Within rev-vdW-DF2, N2H4(ads) → 2 NH2(ads) on Ir(111) with 7.8 preadsorbed Cl atoms per nm² (in-plane cell area 1.03 nm²) (remark: this method missed its lab check on clean surfaces' barriers; the search may have missed a lower arrangement of the layer; the saddle is mainly another motion than the bond's breaking) is found to have a ΔE_TS relative to the clean surface (gas-phase reference for both) of 0.37 eV.
Within r2SCAN+rVV10//rev-vdW-DF2, the step (CH3)2NNH2* → N(CH3)2* + NH2* on the (110) surface of molybdenum precovered with 2.3 (EtCp) per nm² (in-plane cell area 1.75 nm²) (remark: the same calculation in rev-vdW-DF2 missed its lab check on clean surfaces' barriers; the clean surface's cell may differ in width) is found to have a ΔE_TS relative to the clean surface (gas-phase reference for both) of 0.98 eV.
Within r2SCAN+rVV10//rev-vdW-DF2, the reaction CH* → C* + H* on Rh(211) precovered with 5.6 C per nm² (1.07 nm² cell) (remark: the same calculation in rev-vdW-DF2 missed its lab check on clean surfaces' barriers; the layer has a lower arrangement that the search missed; the surface itself rearranges; counts from the reactant's rearranged layer; the slab's lower magnetic state isn't used) is found to have a ΔE_TS relative to the clean surface (gas-phase reference for both) of 0.74 eV.
the reaction SiH* → H* + Si* on Si-terminated Mo3Si(110) precovered with 14.8 Si per nm² (in-plane cell area 1.35 nm²) was studied in optB88-vdW//rev-vdW-DF2 (remark: the same calculation in rev-vdW-DF2 missed its lab check on clean surfaces' barriers; the layer has a lower arrangement that the search missed), where its ΔE_TS relative to the clean surface (gas-phase reference for both) equals 1.07 eV.
Within RPBE//rev-vdW-DF2, the surface reaction SiH4* → SiH3* + H* on CoSi (100), Co/Si-terminated, carrying 1.9 Cp per nm² beforehand (in-plane cell area 1.56 nm²) (remark: the clean surface's value is doubtful; the clean surface's cell may differ in width) is found to have a ΔE_TS relative to the clean surface (gas-phase reference for both) of 0.02 eV.
the reaction Si2H6* + F* → SiH3SiH2* + HF* on Si-terminated tetragonal WSi2(112) precovered with 14.5 F per nm² (1.24 nm² cell) was studied in RPBE//rev-vdW-DF2 (remark: the layer has a lower arrangement that the search missed; the surface itself rearranges; the layer rearranges into a higher form than its reference, and a lower one may exist; may include a further rebuilding of the surface), where its ΔE_TS relative to the clean surface (gas-phase reference for both) equals 2.56 eV.
the Si2Cl6* → 2 SiCl3* step on the Si-terminated CoSi2(111) surface at a precoverage of 1.8 PF3 per nm² (in-plane cell area 1.12 nm²) was studied in r2SCAN+rVV10//rev-vdW-DF2 (remark: the same calculation in rev-vdW-DF2 missed its lab check on clean surfaces' barriers; a lower path, on which other bonds change too, may exist; only an estimate, as no saddle converged; the clean surface's value is doubtful), where its ΔE_TS relative to the clean surface (gas-phase reference for both) equals 0.41 eV.
the reaction Ru(PhEt)(chd)* → Ru(cyclo[C(CH2CH2)CHCHCHCHCH])(chd)* + H* on Ru(10-15) precovered with 11.8 H per nm² (1.69 nm² cell, PhEt: ethylbenzene, chd: 1,3-cyclohexadiene) was studied in rev-vdW-DF2 (remark: this method missed its lab check on clean surfaces' barriers), where its ΔE_TS relative to the clean surface (gas-phase reference for both) equals 2.06 eV.
Within optB88-vdW//rev-vdW-DF2, the reaction Cu(P(CH3)3)(Cp)* → Cu(Cp)* + P(CH3)3* on Al-terminated θ-CuAl2(001) precovered with 6.0 C2H5 per nm² (in-plane cell area 1.83 nm²) (remark: the same calculation in rev-vdW-DF2 missed its lab check on clean surfaces' barriers; the surface itself rearranges; the layer rearranges into a higher form than its reference, and a lower one may exist; the search may have missed a lower arrangement of the layer; getting through the layer probably has a higher barrier; it binds differently on the clean surface) is found to have a ΔE_TS relative to the clean surface (gas-phase reference for both) of 2.55 eV.
Within rev-vdW-DF2, Si3H8* + Cl* → SiH3SiH2SiH2* + HCl* on Ni/Si-terminated NiSi(111) with 6.9 Cl/nm² precoverage (in-plane cell area 1.16 nm²) (remark: this method missed its lab check on clean surfaces' barriers; the surface itself rearranges; it binds differently on the clean surface) is found to have a ΔE_TS relative to the clean surface (gas-phase reference for both) of 0.81 eV.
Within rev-vdW-DF2, Si2Cl6(ads) → 2 SiCl3(ads) on NiSi2(111) (Si-terminated) with a preadsorbed Ni coverage of 15.6 nm⁻² (in-plane cell area 1.15 nm²) (remark: this method missed its lab check on clean surfaces' barriers; only an estimate, as no saddle converged; it binds differently on the clean surface; the clean surface's value is doubtful; further bonds break past the saddle) is found to have a ΔE_TS relative to the clean surface (gas-phase reference for both) of -1.35 eV.
Within optB88-vdW//rev-vdW-DF2, the SiH2I2* → SiH2I* + I* step on Si-terminated C54-TiSi2(111) at an I precoverage of 5.9 nm⁻² (in-plane cell area 1.36 nm²) (remark: the same calculation in rev-vdW-DF2 missed its lab check on clean surfaces' barriers; the layer has a lower arrangement that the search missed; the surface itself rearranges; the clean surface was searched harder than the layer; it binds differently on the clean surface) is found to have a ΔE_TS relative to the clean surface (gas-phase reference for both) of 1.00 eV.